Simulation summary

Calculations on Li(Zn) (site 4 of 8) in ordered ZnS0.875Se0.125 in P3m1, no. 156 (x_Li = 12.5%) with DFT (PBE) (remark: doubtful: the moment doesn't fit the electron count, so bands are partly filled on this k-mesh) yield a net spin moment of the cell of 0.500 μB and a largest spin moment on one atom of 0.290 μB.
Calculations on the (001) facet of NaCl-type indium monotelluride (12.3 Å slab) with DFT (PBEsol) (remark: doubtful) yield a surface energy of 0.26 J/m².